Calculated properties

Q: What does r²SCAN give for Y3In5 (space group Cmcm)?
A: The shear modulus of elasticity is 27.5 GPa, the Young's modulus E is 72.1 GPa, the lateral contraction ratio ν is 0.31, the volumetric mass density is 6.77 g cm⁻³, the bulk modulus under hydrostatic loading is 63.1 GPa and the universal anisotropy index A^U is 0.27.

Task: estimate the r²SCAN result for La3Pd4P4 (space group Immm).
Answer: shear modulus of elasticity 57.8 GPa, Young's modulus E 149 GPa, lateral contraction ratio ν 0.29, volumetric mass density 7.45 g cm⁻³, bulk modulus under hydrostatic loading 115 GPa and universal anisotropy index A^U 0.11

Task: estimate the r²SCAN result for CaNi3Cu2 (space group P6/mmm).
Answer: shear modulus of elasticity 62.9 GPa, Young's modulus E 162 GPa, lateral contraction ratio ν 0.29, volumetric mass density 6.90 g cm⁻³, bulk modulus under hydrostatic loading 125 GPa and universal anisotropy index A^U 0.10

Task: estimate the r²SCAN result for BaHf(BO3)2 (space group R-3c).
Answer: shear modulus of elasticity 38.0 GPa, Young's modulus E 101 GPa, lateral contraction ratio ν 0.33, volumetric mass density 5.53 g cm⁻³, bulk modulus under hydrostatic loading 87.2 GPa and universal anisotropy index A^U 3.7

Q: What does r²SCAN give for BaCu2GaAl2 (space group Cmcm)?
A: The shear modulus of elasticity is 52.2 GPa, the Young's modulus E is 127 GPa, the lateral contraction ratio ν is 0.21, the volumetric mass density is 5.67 g cm⁻³, the bulk modulus under hydrostatic loading is 73.5 GPa and the universal anisotropy index A^U is 0.14.

Q: What does r²SCAN give for Ti5Bi (space group Cmmm)?
A: The shear modulus of elasticity is 45.0 GPa, the Young's modulus E is 117 GPa, the lateral contraction ratio ν is 0.31, the volumetric mass density is 6.68 g cm⁻³, the bulk modulus under hydrostatic loading is 101 GPa and the universal anisotropy index A^U is 3.5.

Task: estimate the r²SCAN result for Bi2W3O10(TeO3)2 (space group C2/c).
Answer: shear modulus of elasticity 41.3 GPa, Young's modulus E 99.8 GPa, lateral contraction ratio ν 0.21, volumetric mass density 7.68 g cm⁻³, bulk modulus under hydrostatic loading 55.2 GPa and universal anisotropy index A^U 0.64

Task: estimate the r²SCAN+U result for Sr9Ni7O21 (space group R-3c).
Answer: shear modulus of elasticity 61.3 GPa, Young's modulus E 157 GPa, lateral contraction ratio ν 0.28, volumetric mass density 5.49 g cm⁻³, bulk modulus under hydrostatic loading 115 GPa and universal anisotropy index A^U 0.26

Q: What does r²SCAN give for Mg2CuIn8 (space group P4/mmm)?
A: The shear modulus of elasticity is 7.9 GPa, the Young's modulus E is 22.6 GPa, the lateral contraction ratio ν is 0.42, the volumetric mass density is 6.65 g cm⁻³, the bulk modulus under hydrostatic loading is 48.9 GPa and the universal anisotropy index A^U is 4.1.

Q: What does r²SCAN give for LaMgAgZn (space group F-43m)?
A: The shear modulus of elasticity is 20.5 GPa, the Young's modulus E is 55.0 GPa, the lateral contraction ratio ν is 0.34, the volumetric mass density is 6.12 g cm⁻³, the bulk modulus under hydrostatic loading is 58.6 GPa and the universal anisotropy index A^U is 0.01.

Q: What does r²SCAN give for A15 Nb3Si (space group Pm-3n)?
A: The shear modulus of elasticity is 77.3 GPa, the Young's modulus E is 203 GPa, the lateral contraction ratio ν is 0.32, the volumetric mass density is 7.69 g cm⁻³, the bulk modulus under hydrostatic loading is 185 GPa and the universal anisotropy index A^U is 0.06.
Experiment gives Nb3Si (Ni3P type) a density of 7.3 g/cm³.

Q: What does r²SCAN give for BaNiIn4 (space group Cmcm)?
A: The shear modulus of elasticity is 31.4 GPa, the Young's modulus E is 78.1 GPa, the lateral contraction ratio ν is 0.24, the volumetric mass density is 7.28 g cm⁻³, the bulk modulus under hydrostatic loading is 50.4 GPa and the universal anisotropy index A^U is 0.23.